Computed values

formula & symmetry & functional & static ε$_r$ \\
\hline
triclinic Sc$_2$S$_3$ & P$\bar{1}$ & r2SCAN & 19.5 \\
triclinic Fe$_2$Pb$_3$F$_{12}$ & P$\bar{1}$ & r2SCAN+U and HSE06 & 22.0 \\
monoclinic ScNaP$_2$O$_7$ & P2$_1$/c & r2SCAN & 8.1 \\
monoclinic LaSiP$_3$ & P2$_1$/c & r2SCAN & 17.8 \\
Sr3Ta2VO9 & P-3m1 & r2SCAN+U and HSE06 & 32.0 \\
hexagonal CmCl$_3$ & P6$_3$/m & r2SCAN and HSE06 & 9.5 \\
Ba3YFe2O9 & P3m1 & r2SCAN+U and HSE06 & 26.6 \\
OsTe2 & Pnnm & r2SCAN & 23.3 \\
calcite-type InBO$_3$ & R$\bar{3}$c & r2SCAN & 9.4 \\
Bi2FeSnO6 & P21/c & r2SCAN+U and HSE06 & 86.0 \\
orthorhombic Y$_2$BaS$_4$ & Cmcm & r2SCAN and r2SCAN+rVV10 & 15.2 \\
monoclinic Bi$_2$AgO$_3$F & P2$_1$/m & r2SCAN and r2SCAN+rVV10 & 42.1 \\
huntite-type YGa$_3$B$_4$O$_{12}$ & R32 & r2SCAN & 14.1 \\
orthorhombic BaGeO$_3$ & - & r2SCAN & 11.1 \\
monoclinic SiPN$_3$ & P2$_1$ & r2SCAN & 7.6 \\
CuBO2 & I-42d & r2SCAN & 10.3 \\